Calculated properties

F-43m GaP(111)A on R-3m YOF(0001), fit 2 by r²SCAN+rVV10 → work per unit area to separate the interface into two free surfaces 0.671 J/m², shortest interatomic distance across the interface 2.17 angstrom, dipole potential step across the interface 0.793 eV
YSi$_{2}$ (10$\bar{1}$1) [P6/mmm] with a PtSb (10$\bar{1}$0) [P6$_{3}$/mmc] overlayer by r²SCAN+rVV10 → work per unit area to separate the interface into two free surfaces 1.33 J/m², shortest interatomic distance across the interface 2.32 angstrom, work function difference (film minus the substrate) 0.452 eV
R-3m AgScO2(01-12) on P42/mnm SnO2(100), fit 2 by r²SCAN+rVV10 → work per unit area to separate the interface into two free surfaces 1.20 J/m², shortest interatomic distance across the interface 2.07 angstrom, dipole potential step across the interface -1.48 eV
Li(110) on SrO(001) (rock salt structure) by r²SCAN+rVV10 (remark: this method failed a lab check: a work of adhesion's change between two substrates) → reversible work per unit area to separate the interface into two free surfaces 0.920 J/m², interfacial work of adhesion (bounded above by 2γ of the metal) 0.922 J/m², contact angle 46.9 degrees